Relaxed structures from a DFT study of the reaction O-Mn(C5H5)* + N2H4 → O-Mn(NHNH2)* + CpH (co-reactant's ligand exchange; following O-H* + MnCp2 → O-Mn(C5H5)* + CpH; the grafted Mn is bonded to one O and one OH of the surface) on α-cristobalite SiO2(101) with 4.9 single silanols per nm²

They can include metastable forms and reference structures, such as a clean host or a free molecule. Learned potentials proposed many of the starting structures, and made any amorphous part.

A slab (H18MnN2O64Si32, net moment 5 μB), relaxed in r2SCAN+rVV10 with the first 40 atoms held:
117
Lattice="12.8567 0 0 -2.0524 12.6918 0 0 0 25" pbc="T T F"
H 7.08 2.814 6
H 3.353 5.987 6
H -0.375 9.16 6
H 8.755 12.333 6
H 1.73 0.184 6.474
H 10.859 3.357 6.474
H 7.132 6.53 6.474
H 3.405 9.703 6.474
O 5.86 1.102 7.332
O 2.133 4.275 7.332
O 11.262 7.448 7.332
O 7.535 10.621 7.332
Si 6.589 2.542 7.355
Si 2.862 5.715 7.355
Si -0.866 8.888 7.355
Si 8.264 12.061 7.355
Si 2.254 0.295 7.843
O 9.267 0.518 7.774
Si 11.383 3.467 7.843
O 5.539 3.691 7.774
Si 7.656 6.64 7.843
O 1.812 6.864 7.774
Si 3.929 9.813 7.843
O 10.941 10.037 7.774
O 0 2.816 7.898
O 9.129 5.989 7.898
O 5.402 9.162 7.898
O 1.675 12.335 7.898
Si 5.232 0.017 8.345
O 2.383 1.84 8.29
Si 1.505 3.19 8.345
O 11.512 5.013 8.29
Si 10.634 6.363 8.345
O 7.785 8.186 8.29
Si 6.907 9.536 8.345
O 4.058 11.358 8.29
O 7.806 2.577 8.414
O 4.078 5.75 8.414
O 0.351 8.923 8.414
O 9.481 12.096 8.414
Si 9.107 1.721 8.848
O 10.408 2.677 8.864
Si 5.377 4.892 8.856
O 6.679 5.848 8.863
Si 1.647 8.066 8.851
O 2.955 9.015 8.865
Si 10.781 11.237 8.854
O -0.775 12.194 8.863
O 5.264 0.647 9.825
O 1.536 3.833 9.824
O 10.657 7.008 9.821
O 6.909 10.162 9.836
O 8.929 1.148 10.35
O 1.417 7.497 10.345
O 5.193 4.326 10.36
O 10.586 10.666 10.352
O 0.098 2.156 11.23
O 9.177 5.36 11.226
O 1.752 11.668 11.244
Si 4.581 0.39 11.259
Si 0.873 3.578 11.266
Si 9.98 6.767 11.259
O 5.478 8.514 11.299
Si 6.266 9.928 11.294
O 3.567 1.608 11.573
O -0.154 4.777 11.604
O 8.975 7.982 11.599
O 5.259 11.145 11.648
Si 9.426 1.383 11.872
Si 5.656 4.52 11.902
Si 1.909 7.689 11.874
Si 11.086 10.861 11.883
O 10.887 0.762 12.131
O 7.136 3.924 12.148
O 3.377 7.045 12.053
O -0.305 10.237 12.104
O 9.531 2.949 12.239
O 5.755 6.083 12.301
O 2.059 9.242 12.286
O -1.65 12.428 12.264
O 5.754 0.44 12.38
Si 12.44 1.12 12.372
O 2.029 3.588 12.4
Si 8.681 4.317 12.37
O 11.138 6.762 12.388
Si 4.898 7.449 12.383
O 7.433 9.959 12.413
Si 1.233 10.649 12.419
Si 3.345 2.708 12.741
Si -0.397 5.901 12.747
Si 5.046 12.323 12.734
O 8.373 0.609 12.83
O 4.614 3.708 12.839
O 0.87 6.901 12.837
Si 8.759 9.093 12.76
O 10.027 10.093 12.837
O -0.193 1.809 13.834
O 8.917 4.997 13.832
O 1.54 11.288 13.847
O 4.955 8.114 13.869
O 3.015 1.936 14.138
H 3.313 1.018 14.205
H 0.71 1.76 14.178
H 9.825 4.961 14.165
O -0.753 5.178 14.163
O 8.436 8.374 14.18
O 4.723 11.686 14.216
H -0.377 4.306 14.324
H 8.755 7.476 14.316
H 5.821 8.234 14.274
H 5.38 11.211 14.743
Mn 2.931 10.516 14.935
N 4.035 9.831 16.328
H 4.304 8.859 16.394
N 4.019 10.36 17.671
H 4.412 11.294 17.656
H 3.067 10.442 18.018

A slab (H18MnN2O64Si32, net moment 5 μB), relaxed in r2SCAN+rVV10 with the first 40 atoms held:
117
Lattice="12.8567 0 0 -2.0524 12.6918 0 0 0 25" pbc="T T F"
H 7.08 2.814 6
H 3.353 5.987 6
H -0.375 9.16 6
H 8.755 12.333 6
H 1.73 0.184 6.474
H 10.859 3.357 6.474
H 7.132 6.53 6.474
H 3.405 9.703 6.474
O 5.86 1.102 7.332
O 2.133 4.275 7.332
O 11.262 7.448 7.332
O 7.535 10.621 7.332
Si 6.589 2.542 7.355
Si 2.862 5.715 7.355
Si -0.866 8.888 7.355
Si 8.264 12.061 7.355
Si 2.254 0.295 7.843
O 9.267 0.518 7.774
Si 11.383 3.467 7.843
O 5.539 3.691 7.774
Si 7.656 6.64 7.843
O 1.812 6.864 7.774
Si 3.929 9.813 7.843
O 10.941 10.037 7.774
O 0 2.816 7.898
O 9.129 5.989 7.898
O 5.402 9.162 7.898
O 1.675 12.335 7.898
Si 5.232 0.017 8.345
O 2.383 1.84 8.29
Si 1.505 3.19 8.345
O 11.512 5.013 8.29
Si 10.634 6.363 8.345
O 7.785 8.186 8.29
Si 6.907 9.536 8.345
O 4.058 11.358 8.29
O 7.806 2.577 8.414
O 4.078 5.75 8.414
O 0.351 8.923 8.414
O 9.481 12.096 8.414
Si 9.107 1.721 8.849
O 10.407 2.677 8.864
Si 5.377 4.891 8.855
O 6.679 5.848 8.864
Si 1.649 8.067 8.855
O 2.956 9.017 8.864
Si 10.779 11.237 8.853
O -0.775 12.193 8.863
O 5.268 0.653 9.822
O 1.531 3.83 9.826
O 10.653 7.007 9.822
O 6.909 10.167 9.832
O 8.927 1.147 10.35
O 10.572 10.666 10.349
O 5.188 4.312 10.353
O 1.445 7.514 10.36
Si 4.569 0.397 11.247
O 0.076 2.171 11.24
O 9.166 5.365 11.23
O 1.735 11.677 11.216
Si 0.865 3.586 11.27
Si 9.972 6.771 11.26
O 5.47 8.521 11.292
Si 6.255 9.936 11.285
O 3.557 1.616 11.554
O -0.149 4.797 11.604
O 8.966 7.988 11.595
O 5.247 11.155 11.63
Si 9.415 1.384 11.875
Si 5.648 4.513 11.895
Si 1.913 7.721 11.898
Si 11.071 10.867 11.879
O 10.874 0.763 12.145
O 7.128 3.919 12.147
O 3.38 7.09 12.125
O -0.321 10.244 12.094
O 9.522 2.951 12.238
O 5.749 6.08 12.272
O 2.045 9.277 12.31
O -1.664 12.435 12.255
O 5.734 0.436 12.378
Si 12.427 1.126 12.378
O 2.02 3.588 12.404
Si 8.671 4.318 12.37
O 11.128 6.77 12.39
Si 4.922 7.459 12.397
O 7.424 9.974 12.403
Si 1.21 10.682 12.407
Si 3.337 2.704 12.735
Si -0.4 5.92 12.748
Si 5.029 12.324 12.725
O 8.354 0.612 12.829
O 4.604 3.707 12.835
O 0.86 6.928 12.841
Si 8.744 9.102 12.751
O 10.016 10.096 12.839
O -0.199 1.802 13.844
O 8.906 4.995 13.834
O 1.492 11.37 13.818
O 5.088 8.107 13.881
O 3.016 1.911 14.122
H 3.276 0.978 14.153
H 0.707 1.756 14.18
H 9.814 4.958 14.167
O -0.755 5.197 14.164
H 5.992 8.184 14.215
O 8.392 8.381 14.167
O 4.706 11.665 14.201
H -0.356 4.338 14.34
H 8.754 7.503 14.329
H 5.39 11.253 14.742
Mn 2.851 10.614 14.959
H 4.287 8.871 16.18
N 3.841 9.765 16.335
N 3.605 9.889 17.75
H 2.618 9.77 17.962
H 3.862 10.825 18.042

A slab (H18MnN2O64Si32, net moment 5 μB), relaxed in r2SCAN+rVV10 with the first 40 atoms held:
117
Lattice="12.8567 0 0 -2.0524 12.6918 0 0 0 25" pbc="T T F"
H 7.08 2.814 6
H 3.353 5.987 6
H -0.375 9.16 6
H 8.755 12.333 6
H 1.73 0.184 6.474
H 10.859 3.357 6.474
H 7.132 6.53 6.474
H 3.405 9.703 6.474
O 5.86 1.102 7.332
O 2.133 4.275 7.332
O 11.262 7.448 7.332
O 7.535 10.621 7.332
Si 6.589 2.542 7.355
Si 2.862 5.715 7.355
Si -0.866 8.888 7.355
Si 8.264 12.061 7.355
Si 2.254 0.294 7.843
O 9.266 0.518 7.774
Si 11.383 3.467 7.843
O 5.539 3.691 7.774
Si 7.656 6.64 7.843
O 1.812 6.864 7.774
Si 3.929 9.813 7.843
O 10.942 10.037 7.774
O 0 2.816 7.898
O 9.129 5.989 7.898
O 5.402 9.162 7.898
O 1.675 12.335 7.898
Si 5.232 0.017 8.345
O 2.383 1.84 8.29
Si 1.505 3.19 8.345
O 11.512 5.013 8.29
Si 10.634 6.363 8.345
O 7.785 8.186 8.29
Si 6.907 9.536 8.345
O 4.058 11.358 8.29
O 7.806 2.577 8.414
O 4.078 5.75 8.414
O 0.351 8.923 8.414
O 9.48 12.096 8.414
Si 9.109 1.721 8.84
Si 5.381 4.894 8.844
O 10.404 2.682 8.863
O 6.679 5.853 8.862
Si 1.649 8.066 8.86
O 2.955 9.016 8.861
Si 10.777 11.237 8.852
O -0.776 12.191 8.863
O 5.284 0.63 9.842
O 1.528 3.815 9.834
O 10.639 6.999 9.827
O 6.898 10.171 9.831
O 8.94 1.124 10.329
O 5.231 4.286 10.332
O 10.54 10.671 10.342
O 1.445 7.506 10.36
O -0.009 2.205 11.239
Si 4.546 0.424 11.259
Si 0.837 3.588 11.27
O 9.06 5.469 11.281
Si 9.946 6.828 11.267
O 5.404 8.621 11.341
Si 6.239 10.001 11.291
O 1.709 11.713 11.265
O 3.588 1.693 11.536
O -0.154 4.827 11.581
O 8.99 8.083 11.584
O 5.276 11.265 11.604
Si 9.384 1.44 11.848
Si 5.64 4.581 11.865
Si 1.9 7.743 11.903
Si 11.057 10.895 11.863
O -0.35 10.242 12.044
O 9.523 3.026 12.107
O 3.363 7.098 12.14
O 10.814 0.791 12.204
O 5.767 6.155 12.154
O -1.689 12.472 12.209
O 7.089 3.944 12.257
O 2.012 9.298 12.284
Si 12.381 1.143 12.377
O 1.962 3.547 12.432
Si 8.652 4.354 12.378
O 11.097 6.774 12.402
Si 4.899 7.502 12.407
O 7.41 10.024 12.404
Si 1.168 10.682 12.435
O 5.663 0.433 12.479
Si -0.414 5.936 12.733
O 8.229 0.82 12.799
Si 3.336 2.741 12.769
O 4.562 3.837 12.809
O 0.836 6.948 12.841
Si 8.738 9.177 12.755
Si 5.04 12.348 12.77
O 10.002 10.173 12.858
O -0.217 1.8 13.85
O 8.932 4.891 13.894
O 5.073 8.013 13.929
O 1.299 11.356 13.858
H 6.435 2.254 14.007
H 9.867 4.934 14.145
O -0.776 5.186 14.14
H 0.692 1.74 14.171
O 3.302 1.992 14.166
H 5.933 8.348 14.207
O 8.399 8.446 14.168
O 4.964 11.645 14.214
H -0.353 4.335 14.302
H 8.875 7.643 14.391
Mn 4.172 0.222 14.56
H 5.143 2.886 14.792
N 6.031 2.38 14.941
H 4.774 12.304 14.919
N 5.811 1.07 15.542
H 6.693 2.956 15.463
H 5.734 1.254 16.538

A slab (H18MnN2O64Si32, net moment 5 μB), relaxed in r2SCAN+rVV10 with the first 40 atoms held:
117
Lattice="12.8567 0 0 -2.0524 12.6918 0 0 0 25" pbc="T T F"
H 7.08 2.814 6
H 3.353 5.987 6
H -0.375 9.16 6
H 8.755 12.333 6
H 1.73 0.184 6.474
H 10.859 3.357 6.474
H 7.132 6.53 6.474
H 3.405 9.703 6.474
O 5.86 1.102 7.332
O 2.133 4.275 7.332
O 11.262 7.448 7.332
O 7.535 10.621 7.332
Si 6.589 2.542 7.355
Si 2.862 5.715 7.355
Si -0.866 8.888 7.355
Si 8.264 12.061 7.355
Si 2.254 0.295 7.843
O 9.267 0.518 7.774
Si 11.383 3.467 7.843
O 5.539 3.691 7.774
Si 7.656 6.64 7.843
O 1.812 6.864 7.774
Si 3.929 9.813 7.843
O 10.941 10.037 7.774
O 0 2.816 7.898
O 9.129 5.989 7.898
O 5.402 9.162 7.898
O 1.675 12.335 7.898
Si 5.232 0.017 8.345
O 2.383 1.84 8.29
Si 1.505 3.19 8.345
O 11.512 5.013 8.29
Si 10.634 6.363 8.345
O 7.785 8.186 8.29
Si 6.907 9.536 8.345
O 4.058 11.358 8.29
O 7.806 2.577 8.414
O 4.078 5.75 8.414
O 0.351 8.923 8.414
O 9.481 12.096 8.414
Si 9.103 1.72 8.844
Si 5.381 4.893 8.848
O 10.409 2.672 8.865
O 6.681 5.851 8.863
Si 1.649 8.064 8.855
O 2.954 9.016 8.863
Si 10.777 11.238 8.852
O -0.776 12.193 8.865
O 5.256 0.653 9.822
O 1.551 3.798 9.843
O 10.681 7.015 9.817
O 6.899 10.175 9.832
O 8.885 1.141 10.332
O 5.223 4.31 10.348
O 1.448 7.48 10.348
O 10.554 10.676 10.35
O 9.256 5.328 11.214
Si 4.627 0.395 11.28
O 0.132 2.142 11.307
Si 0.925 3.553 11.305
Si 10.027 6.751 11.259
O 5.491 8.546 11.317
Si 6.283 9.958 11.309
O 1.805 11.67 11.298
O 3.594 1.606 11.606
O -0.095 4.756 11.641
O 8.995 7.935 11.614
O 5.298 11.169 11.711
Si 9.426 1.346 11.839
Si 5.733 4.545 11.866
Si 1.957 7.685 11.875
Si 11.097 10.825 11.869
O 10.885 0.669 11.994
O -0.288 10.201 11.995
O 7.2 3.921 12.128
O 3.424 7.035 12.065
O 9.604 2.913 12.204
O 5.834 6.108 12.234
Si 8.756 4.279 12.345
O 2.083 9.237 12.268
O -1.656 12.382 12.316
O 5.811 0.489 12.375
Si 12.406 1.06 12.354
O 2.087 3.557 12.439
O 11.188 6.752 12.385
Si 4.947 7.456 12.387
O 7.489 9.953 12.389
Si 1.228 10.616 12.414
Si 3.448 2.738 12.748
O 4.694 3.761 12.832
Si -0.345 5.903 12.757
O 0.923 6.894 12.847
Si 8.783 9.064 12.758
O 10.075 10.033 12.845
Si 5.072 12.316 12.844
O 8.397 0.644 12.855
O 12.552 1.772 13.822
O 8.99 4.934 13.824
O 5.035 8.039 13.899
O 1.35 11.228 13.876
H 9.912 4.955 14.118
H 3.071 1.127 14.243
O 3.422 2.027 14.224
O -0.711 5.191 14.183
H 5.901 8.322 14.214
O 8.451 8.352 14.183
H 8.729 7.436 14.289
O 4.783 11.808 14.321
H -0.295 4.339 14.35
H 12.437 1.203 14.586
Mn 2.933 11.478 14.921
H 5.351 1.923 15.034
H 6.602 0.814 15.202
N 5.865 1.339 15.712
N 5.023 0.309 16.286
H 6.301 1.936 16.416
H 4.195 0.799 16.608
